{"formula": "magnesium indium selenide(101) surface", "sg": "I-42m, tetragonal", "case": "film 5.2 angstroms in thickness", "xc": "DFT (r2SCAN)", "surface energy [J/m2]": 0.36}
{"formula": "Rh8Co", "sg": "I4/mmm, tetragonal", "xc": "DFT (PBEsol)", "remark": "not the ground state", "volume [Å³/atom]": 13.2}
{"formula": "Pd8Cu2In(100) surface", "sg": "C2/m, monoclinic", "case": "film 6.6 angstroms in thickness", "xc": "DFT (r2SCAN)", "surface energy [J/m2]": 1.75}
{"formula": "Fe3Co2Ni3", "sg": "P4mm", "xc": "hybrid DFT (HSE06)", "magnetic moment [μB/atom]": 1.82}
{"formula": "ZrBi", "sg": "P4/nmm, tetragonal", "case": "C_i^0, 32-atom supercell, Zr-rich conditions", "xc": "DFT (r2SCAN)", "remark": "doubtful: it includes the strain energy of another functional's geometry", "formation energy [eV]": 1.14}
{"formula": "Lu2Sc2CS3", "sg": "Cmmm, orthorhombic", "xc": "hybrid DFT (HSE06)", "density of states within about 0.4 eV of the Fermi level [states/eV per atom]": 0.233}
{"formula": "Ba2Se3(110) surface", "sg": "I41md, tetragonal", "case": "film 6.4 angstroms in thickness", "xc": "DFT (PBEsol)", "electron affinity [eV]": 3.10}
{"formula": "Li3BiO4", "sg": "P2/c, monoclinic", "case": "V_O^0 (5-fold site), 32-atom host supercell, chemical potentials taken from the elemental phases", "xc": "DFT (PBEsol)", "formation energy [eV]": 2.26}
{"formula": "zirconium(IV) telluride", "sg": "P63mc, hexagonal", "case": "sheet, 2-layer", "xc": "r2SCAN+D3(BJ)", "cleavage energy [J/m2]": 0.35}
{"formula": "KLa2MnO5", "sg": "Immm", "xc": "SevenNet-0 (machine-learned potential)", "volume [Å³/atom]": 15.7}
{"formula": "CoNi2Te2", "sg": "Ibam, orthorhombic", "xc": "DFT (r2SCAN)", "lattice constant a [Å]": 5.990, "lattice constant b [Å]": 10.44, "lattice constant c [Å]": 5.178, "density [g/cm³]": 8.852, "mean distance to the nearest neighbour [Å]": 2.467, "shortest distance between two atoms [Å]": 2.458}
{"formula": "TiNi2Al3", "sg": "P4/mmm, tetragonal", "case": "Ta_Ti, sublattice concentration 1/4", "xc": "DFT (PBEsol)", "lattice constant a [Å]": 2.844, "lattice constant c [Å]": 9.704, "mean distance from the doped site to its 12 nearest neighbours [Å]": 2.826, "change in volume per atom [%]": 0.215}
{"formula": "Nb4SeS11", "sg": "Pm, monoclinic", "xc": "r2SCAN+rVV10", "reflectance at 589 nm [%]": 42.16, "refractive index at 589 nm": 4.338, "extinction coefficient at 589 nm": 1.226, "refractive index at 193 nm": 1.654, "extinction coefficient at 193 nm": 2.326}
{"formula": "IrPdCo2Si2", "sg": "P4mm, tetragonal", "xc": "DFT (r2SCAN)", "magnetic moment [μB/atom]": 0.38}
{"formula": "Rh2In2Sn", "sg": "P4/mbm, tetragonal", "case": "Si_Sn, sublattice concentration 1/6", "xc": "BEEF-vdW", "density of states within about 0.4 eV of the Fermi level [states/eV per atom]": 0.487}
{"formula": "Ruddlesden-Popper dibarium stannate", "sg": "I4/mmm, tetragonal", "case": "Nb_Sn, sublattice concentration 1/5", "xc": "hybrid DFT (HSE06)", "calculated widest gap near the Fermi level [eV]": 3.378, "calculated gap between filled and empty levels [eV]": 1.348, "net spin moment of the cell [μB]": 1, "largest spin moment on one atom [μB]": 0.539}